First-principles data

- TiNbO₄ (Cmmm, No. 65), (010) face, t_film = 13.5 Å: PBE+U density of states within about 0.2 eV of the Fermi level 0.496 states/eV per atom
- ordered W₀.₅Mo₀.₅Se₂ (Pmmn, No. 59), sheet, layer count 1: rev-vdW-DF2 ionization potential 5.43 eV
- CoAl₆ (I4/mmm, No. 139): PBEsol lattice constant a 2.782 Å, lattice constant c 26.74 Å, density 3.545 g/cm³, mean distance to the nearest neighbour 2.640 Å, shortest distance between two atoms 2.452 Å
- Ba₃BAsO₃ (P6₃/mmc, No. 194), neutral native boron interstitial, 32-atom supercell: PBE (remark: doubtful) calculated widest gap near the Fermi level 0.595 eV
- FeB-type TiSi, (100) face, t_film = 13.1 Å: PW91 density of states within about 0.2 eV of the Fermi level 0.528 states/eV per atom
- Zr₃Sn (Fm3̄m, No. 225), neutral tin-on-zirconium antisite (next to 8 Zr), supercell of 32 atoms, under zirconium-rich conditions: r2SCAN+SOC (remark: doubtful: it includes the strain energy of another functional's geometry) formation energy -1.15 eV
- ordered Mg₀.₇₅Zn₀.₂₅O (Cmmm, No. 65), neutral oxygen vacancy defect (next to 4 Mg and 2 Zn), biaxial ε∥ = -1% in (001) ({110} in cubic indices), 32 atoms/cell, μi from the pure elements: SevenNet-l3i5 (machine-learned potential) formation energy 5.55 eV
- GeSb₂Se₂Te₂ (R3̄m, No. 166), neutral germanium-on-selenium antisite, supercell size: 28 atoms, reference: pure elements: LDA (remark: doubtful: it includes the strain energy of another functional's geometry) formation energy 1.04 eV